formula	case	method	remark	energy relative to AbbA BccB stacking [meV per unit cell]	interlayer spacing between the facing atomic planes [Å]
parallel bilayer of InSe in AbbA AbbA stacking	biaxially strained by -1%, stacking written from the bottom layer up, anion sites capitalized	rev-vdW-DF2	not checked against measurements; sensitive to the choice of valence shells	84.89	3.774